Simulation summary

We ran HSE on Mn on Ga's site in wurtzite GaN (space group P63mc) (charge 0, spin 2, about C3v symmetry, nucleus: Ga with 4 N at 1.94 to 1.95 Å, 4.5 Å from the atom with the most spin, mean of 3 alike) and found that its ⁶⁹Ga quadrupole coupling constant is 1.78 MHz, its η<sub>Q</sub> is 0.00 and its site spin magnetisation (Voronoi-cell integration) is 0.000 electrons.
We ran rev-vdW-DF2 on the reaction Mo(N(CH3)2)2* + O* → Mo(CH3NCH2)(N(CH3)2)* + OH* on Mo(111) and found that its C-H separation at the saddle point for the dissociating bond is 1.48 Å, its H-O bond length in the transition state (forming bond) is 1.28 Å, its transition-state imaginary-mode wavenumber with immobile slab atoms, sign dropped is 1454 cm^-1, its Bader charge on the adsorbate in the transition state (net) is -1.39 e and its zero-point vibrational energy correction to the forward reaction barrier is -0.17 eV.
We ran rev-vdW-DF2 on SiCl overlayer on tetragonal MoSi<sub>2</sub>(112) with Si termination (1.24 nm² surface supercell) (remark: the surface itself rearranges) and found that its work function at a coverage of 3.2 per nm² is 5.15 eV, its q<sub>Bader</sub> per adsorbate (average, 3.2 nm⁻²) is -0.05 e, its work function at a coverage of 8.1 per nm² is 5.71 eV and its q<sub>Bader</sub> per adsorbate (average, 8.1 nm⁻²) is -0.03 e.
We ran r2SCAN+rVV10 on methoxo(methyl)bis(methylcyclopentadienyl)hafnium adsorbed on beta-Si<sub>3</sub>N<sub>4</sub> (0001) with 6.0 OH and 6.0 NH groups per nm² (1.50 nm² surface unit cell) (remark: not checked against measurements; the slab has a lower form) and found that its E<sub>ads</sub> of the molecule (negative = bound) is -1.11 eV.
We ran HSE06 on r2SCAN geometries on an O atom (bonded to 3 In and 1 Ga; 3.03 Å from the defect) at an O vacancy (charge 0; the missing O was bonded to 3 In; nearest metals In at 1.9 Å, In at 1.9 Å, In at 2.0 Å, Ga at 3.5 Å and In at 3.8 Å) in In-Ga-Zn oxide (amorphous, 3:1:1 metal atomic ratio) (remark: such values missed their lab check; a learned potential made the glass) and found that its nuclear quadrupole coupling constant C_Q of ¹⁷O is -2.78 MHz.
We ran r2SCAN+rVV10//rev-vdW-DF2 on Si(CH3)(OCH(CH2N(CH3)2)(CH3)) adsorbed on Ni(111) (remark: the same calculation in rev-vdW-DF2 missed its lab check) and found that its E<sub>form</sub> relative to CH<sub>4</sub>, SiH<sub>4</sub>, H<sub>2</sub>O, NH<sub>3</sub> and H<sub>2</sub> gases is 2.21 eV.
We ran r2SCAN ΔSCF on r2SCAN+rVV10 geometries on a surface Ru atom (bonded to 6 Al and 4 Ru, and to 2 F of the adsorbate; 0.1 Å above the adsorbate-free surface's top heavy atom) beside reacted hexafluorobutadiene (split into 3 × F (on Al and Ru) and C4F3 (on Al and Ru)) on bare RuAl(110) surface (coverage 1.00 × 10¹⁴ cm⁻²) (remark: its lab check passed, but had no case like this; other products may be lower) and found that its binding energy offset of the ruthenium 3d5/2 photoemission peak from the substrate's own peak is 0.08 eV, its initial-state contribution to the Ru 3d5/2 core-level shift relative to the substrate peak is 0.26 eV and its final-state component of the Ru 3d5/2 CLS (referenced to the substrate line) is -0.18 eV.
When planar-constrained hexagonal h-GaN with 25% of the cations replaced by Mg and 12.5% by Nb (no applied stress, one SQS realization with cell contents Ga<sub>30</sub>Mg<sub>12</sub>Nb<sub>6</sub>N<sub>48</sub>) is calculated with r2SCAN+rVV10 (remark: not checked against measurements), the lattice constant a is 3.416 Å and the cell parameter c is 4.519 Å.
We ran HSE06 on r2SCAN geometries on an In atom (with a share of the trapped electrons; neighbours O at 2.10, 2.16 and 2.23 Å; nearest metal Zn at 2.56 Å; 3.57 Å from the defect) at interstitial H (charge -1; as a hydroxyl; nearest metals In at 2.2 Å, Zn at 2.4 Å, Zn at 2.5 Å, In at 2.5 Å and In at 2.9 Å) in In-Ga-Zn oxide (amorphous, 5:1:6 metal atomic ratio) (remark: such values missed their lab check, which had only other elements; a learned potential made the glass; metals trap two of the electrons, and in HSE06 such forms are almost never as stable as charge +1; includes a lasting rearrangement of the glass) and found that its nuclear quadrupole interaction constant C_Q(¹¹⁵In) is -424 MHz and its asymmetry parameter η of the electric field gradient tensor is 0.49.
We ran ωB97M-V/SMD//B3LYP-D4 on the transition state in the aqueous cleavage of the Si-Si bond of Si(SiH3)F2-SiH3 (a cluster model of silicon) by acid hydrolysis with H3O⁺ (3 further explicit waters, etchant at 1 mol/L, direct path with no adduct; at this point: Si-O forms, Si-Si breaks and H transfer) and found that its Wiberg bond index of the Si–Si bond to the leaving group is 0.14, its IAO atomic charge at the Si centre is 1.59 e, its IAO atomic charge on the departing Si atom is -0.21 e and its Wiberg index of the developing Si···O bond is 0.69.
We ran LAK on r2SCAN geometries on an In atom (bonded to 5 O; 3.38 Å from the defect) at interstitial H (charge -1; as H on metal; nearest metals In at 1.8 Å, Zn at 1.8 Å, In at 3.0 Å, Zn at 3.1 Å and Zn at 3.2 Å) in amorphous In-Ga-Zn oxide (In:Ga:Zn = 2:1:2) (remark: such values missed their lab check, which had only other elements; a learned potential made the glass; usually not the lowest form at this charge) and found that its nuclear quadrupole interaction constant C_Q(¹¹⁵In) is -174 MHz.
When the seventh intermediate in the aqueous cleavage of the Si-N bond of Si(NHSiH3)F2-NHSiH3 (a cluster model of silicon nitride) by water (helped by H3PO4) (3 further explicit waters, etchant at 1 mol/L, associative path; at this point: adduct) is calculated with ωB97M-V/SMD//B3LYP-D4, the Wiberg bond index (WBI) for the Si-N bond to the departing group is 0.43, the IAO atomic charge at the Si centre is 1.90 e, the IAO atomic charge on the departing N atom is -0.94 e and the Si-O Wiberg bond order (new bond) is 0.68.
When the oxidation of the Ge–Si bond in the SiGe cluster model Ge(OH)<sub>3</sub>-SiH<sub>3</sub> by HO<sub>2</sub>⁻ in water (multistep oxidation in 1 M etchant with 3 extra explicit solvent waters) is calculated with LC-ωPBE-D3(BJ)/SMD//B3LYP-D4 (remark: this method missed its lab check), the G(reactant complex) − G(separated reactants) at 25 °C is -1.4 kJ mol⁻¹, the first transition-state free energy referenced to the reactants at infinite separation (silicon–oxygen bond formation, 25 °C) is 20.8 kJ mol⁻¹, the relative Gibbs free energy of Int1 (bond unbroken, 25 °C, separated reactants = 0) is 10.6 kJ mol⁻¹, the G(TS2) − G(separated reactants) for the Ge–Si bond-breaking step at 25 °C is 26.0 kJ mol⁻¹, the Gibbs free energy of the second intermediate (bond cleaved, nothing in its place) relative to the separated reactants at 25 °C is -22.9 kJ mol⁻¹ and the G<sub>rel</sub> of TS3 (Si–O formation + H transfer, 25 °C, zero at isolated reactants) is 10.6 kJ mol⁻¹.
We ran HSE06 ΔSCF on r2SCAN+rVV10 geometries on an O atom (in C8H8O2Ru; bonded to C, and to Hf of the surface) of the adsorbed product of the step Ru(chd)(CO)3 → Ru(chd)(CO)2* + CO (chd = 1,3-cyclohexadiene) on hydroxylated monoclinic HfO<sub>2</sub>(-111) surface (2.3 terminal OH/nm², 2.3 bridging OH/nm²) (coverage 0.76 × 10¹⁴ cm⁻²) (remark: not checked against measurements; the product may have lower forms) and found that its core-level O 1s binding-energy shift (relative to O bonded to C in gaseous Ru(chd)(CO)3) is -1.21 eV.
When the reaction [C8H11O2Si]* + Mo(CO)6 → [C8H11O2Si]Mo(CO)5* + CO at a full inhibitor layer of trimethoxy(phenyl)silane (bound by SiPh(OMe)3 + H* → SiC8H11O2* + CH4O; 2.1 per nm²) on amorphous SiO2 with 4.1 OH per nm² (1.45 nm² cell, gas at 10 Pa) is calculated with transition-state theory on HSE06-D3(BJ)//r2SCAN+rVV10 (remark: not checked against measurements; one patch of a glass that a learned potential made; the slab has a lower form; with estimated vibrations), the log10 of the net turnover frequency in s⁻¹ at 150 °C, neglecting competing reactions is -7.9, the log10 of the net turnover frequency in s⁻¹ at 250 °C, neglecting competing reactions is -6.3 and the log10 of the net turnover frequency in s⁻¹ at 350 °C, neglecting competing reactions is -5.2.
We ran optB88-vdW//rev-vdW-DF2 on Al(C<sub>2</sub>H<sub>5</sub>)Cl<sub>2</sub> on Al/Ir-terminated IrAl(110) (remark: the same calculation in rev-vdW-DF2 missed its lab check) and found that its binding energy to the surface (negative if bound) is -2.06 eV and its E<sub>form</sub> using solid Al and CH<sub>4</sub>, HCl and H<sub>2</sub> gases as references is -3.07 eV.
We ran r²SCAN on an O atom (bonded to 4 Ga; 2.87 Å from the defect) at an O vacancy (charge 0; the missing O was bonded to 2 Ga; nearest metals Ga at 1.3 Å, Ga at 1.6 Å, Ga at 3.0 Å, Ga at 3.5 Å and Ga at 3.7 Å) in amorphous form of Ga<sub>2</sub>O<sub>3</sub> (remark: such values missed their lab check; a learned potential made the glass; includes a lasting rearrangement of the glass; the sign means little, as η is near 1) and found that its nuclear quadrupole coupling constant C_Q of ¹⁷O is 1.88 MHz and its asymmetry parameter η of the electric field gradient tensor is 0.95.
We ran ωB97M-V//PBE0-D3(BJ) on the gas-phase reaction Si(iBu)Cl3 → SiHCl3 + Me2C=CH2 (remark: not checked against measurements) and found that its ΔH_298K for the reaction is 128.0 kJ mol⁻¹, its reaction free energy at 298 K and 1 bar is 79 kJ mol⁻¹, its reaction free energy at 500 K and 1 bar is 43 kJ mol⁻¹ and its reaction free energy at 700 K and 1 bar is 8 kJ mol⁻¹.
When a C atom (in C13H17HfO; bonded to 3 C) of the adsorbed product of the step O-H* + Hf(MeCp)2Me(OMe) → O-Hf(MeCp)2(OMe)* + CH4 on hydroxylated α-Al2O3(0001), with 15.3 bridging OH per nm² (coverage 0.73 per nm²) is calculated with HSE06 ΔSCF on r2SCAN+rVV10 geometries (remark: its lab check passed, but had no case like this; the product may have lower forms), the BE(C 1s) relative to E<sub>vac</sub> of the surface prior to adsorption (single-line experimental calibration) is 287.33 eV.
We ran r²SCAN on the B impurity in the coherent twin boundary (Σ3 [1-10](111) symmetric tilt) of FCC Rh (solute coverage 1.33 atoms/nm²) (remark: this method missed its lab check; the solute's site lies off the boundary plane) and found that its segregation energy at the most favorable segregation site, referenced to the lowest-energy bulk Rh site (negative means segregation is favorable) is 0.01 eV.
We ran scalar-relativistic MP2 on an isolated pair of neutral Ti and Lu atoms (lowest electronic state found, spin-unrestricted) (remark: unlike r2SCAN's) and found that its number of spin-up minus spin-down electrons with the atoms 1.8 Å apart is 1 and its number of spin-up minus spin-down electrons with the atoms 2.2 Å apart is 1.
When the Ti(CH<sub>2</sub>)* ⟶ Ti* + CH<sub>2</sub>* dissociation on the Al-terminated (110) facet of Al<sub>3</sub>Ti is calculated with rev-vdW-DF2 (remark: this method puts whole depositions too far uphill; the program warned about an electronic state), the ΔE<sub>rxn</sub> (species adsorbed separately) is 0.60 eV.
We ran LDA on Hf<sub>0.5</sub>Zr<sub>0.5</sub>O<sub>2</sub>, tetragonal, S.G. P42/nmc, 6.25% of cation sites occupied by Si (epitaxially strained to the (111) plane of the polar phase at -1% biaxial strain, in its own lowest-energy orientation, single Hf<sub>15</sub>Zr<sub>15</sub>Si<sub>2</sub>O<sub>64</sub> SQS) (remark: the same calculation in r2SCAN+rVV10 missed its lab check; the tetragonal cell is distorted, and is tetragonal only on average) and found that its mean static k value at fixed strain is 36.6, its out-of-plane static permittivity at fixed strain, fourfold axis about 55° from the film normal is 43.1, its minimum principal value of the static relative permittivity tensor at fixed strain is 20.1, its intermediate principal static κ at fixed strain is 35.6 and its largest principal static dielectric constant at fixed strain is 54.0.
When WF<sub>6</sub>* + B* -> WF<sub>5</sub>* + BF* on W (110) is calculated with RPBE//rev-vdW-DF2 (remark: this method puts whole depositions too far uphill; an adsorbed state has a lower form, perhaps behind a barrier), the ΔE<sub>rxn</sub> (species adsorbed separately) is -2.09 eV.